Computed values

Crystal; Symmetry; Functional; E_form [eV/atom]
AgIn; Pm-3m; MACE-MPA-0 (machine-learned potential); 0.02